HSE06 run on CdCoF5 (Immm), nonmagnetic calculation (remark: doubtful: two programs disagree under PBEsol) finished: cell length a = 3.706 Å
HSE06 run on Sc4InC2Pb (P-6m2) finished: DOS within ~0.2 eV of EF = 0.240 states/eV per atom, shear modulus (VRH average) = 66.10 GPa, aggregate Young's modulus Y (VRH) = 160.9 GPa, C11 = 198.9 GPa, C12 = 65.97 GPa, C13 = 30.77 GPa
r2SCAN run on B2SbAs (Cm) finished: electron effective mass = 0.29 m0
MACE-MPA-0 (machine-learned potential) run on ordered HfZr0.25Ti0.75O (Cm), (010) biaxial strain, ε∥ = +1.6%, ε⊥ = 0 finished: strain energy = 8.726 meV per atom, average in-plane stress (tensile positive) = 5.784 GPa
MVS run on KAu2PO4 (I-42m) (remark: doubtful: so small a gap may close between the k-points) finished: median energy of optical excitations = 8.344 eV
rVV10 run on C4H12I6O4Ta2 (P-1), lattice fixed to that of C4H12Br6O4Ta2 finished: calculated E_gap = 1.3 eV
MACE-MPA-0 (machine-learned potential) run on Mn4FeRu3Ni4In4 (P-43m) finished: mean atomic volume = 15 Å³ per atom
MACE-MPA-0 (machine-learned potential) run on WNi4Al (F-43m) finished: longitudinal acoustic velocity (polycrystalline average) = 5.580 km s⁻¹, isotropic aggregate VS = 2.784 km s⁻¹, θD from the mean sound velocity = 406.3 K
PBEsol run on Hf2ZrSiC4 (P3m1), P3m1 ordering, 20% unlike pairs finished: mean atomic volume = 14 Å³ per atom
r2SCAN run on MgTi2O4 (Cmcm) finished: distance from magnesium to the furthest atom in its first coordination sphere = 2.197 Å
PBEsol run on Fe (Fm-3m) finished: bulk modulus K = 298 GPa [measured: Fe (Im-3m): bulk modulus = 168.3 GPa (isothermal)]
PET-OMat-S (machine-learned potential) run on ScMnNS (P4/mmm) finished: lowest zone-center optical phonon frequency (negative if imaginary) = -191.8 cm-1